First-principles data

With r2SCAN on HSE06 geometries, we obtain for the F_{N}–B_{Ga} complex in GaN (charge +1, spin 1/2, about C1 symmetry, nucleus: Ga with 4 N at 1.93 to 1.96 Å, 3.15 Å from the atom with the most spin) (remark: this charge is never the stable one; the isotropic part lacks core polarization; in a test radical the isotropic part was over 25% off the all-electron value) an isotropic hyperfine parameter a(⁶⁹Ga) of 98.7 MHz and an axial hyperfine coupling constant b of ⁶⁹Ga (with A∥ = a + 2b) of 3.60 MHz.
With DFT-HSE06, we obtain for the Mg_{Ga}–C_{O} complex in β-Ga₂O₃ in C2/m (charge +2, spin 1/2, on the O site with 3 Ga at a mean 1.91 Å and the Ga site with 6 O at a mean 2.00 Å, about C1 symmetry, nucleus: Ga with 5 O at 1.88 to 2.05 Å, 2.49 Å from the atom with the most spin) (remark: the isotropic part lacks core polarization) an isotropic hyperfine parameter a(⁶⁹Ga) of -35.3 MHz and an axial hyperfine coupling constant b of ⁶⁹Ga (with A∥ = a + 2b) of 6.70 MHz.
Calculations on Ga on As's site next to O on As's site in zinc-blende GaAs in F-43m (charge 0, spin 1/2, about C1 symmetry, nucleus: Ga with 3 As at 2.44 to 2.49 Å and 1 Ga at 2.50 Å, 2.5 Å from the atom with the most spin) with DFT-HSE06 (remark: the isotropic part lacks core polarization) yield an isotropic hyperfine parameter a(⁶⁹Ga) of 468 MHz and an axial hyperfine coupling constant b of ⁶⁹Ga (with A∥ = a + 2b) of 60.0 MHz.
With DFT-HSE06, we obtain for the V_{P}–Si_{Ga} complex in GaP (charge +1, spin 1/2, about Cs symmetry, nucleus: Ga with 4 P at 2.35 to 2.39 Å, 3.9 Å from the atom with the most spin) (remark: this charge is never the stable one; the isotropic part lacks core polarization) an isotropic hyperfine parameter a(⁶⁹Ga) of 64.0 MHz and an axial hyperfine coupling constant b of ⁶⁹Ga (with A∥ = a + 2b) of 6.25 MHz.